Calculated properties

PET-MAD-S 1.6 (machine-learned potential) run on Sr2Cu2AlGaN2 in P21/m, 2 + 2 superlattice finished: isotropic shear modulus μ (Hill approximation) = 35.80 GPa, Hill-averaged Young's modulus = 93.56 GPa, Voigt-Reuss-Hill Poisson ratio ν_VRH = 0.307, vL (polycrystal) = 4.996 km/s, transverse sound velocity vt of the polycrystalline aggregate = 2.637 km/s, Debye temperature from elastic constants = 339.9 K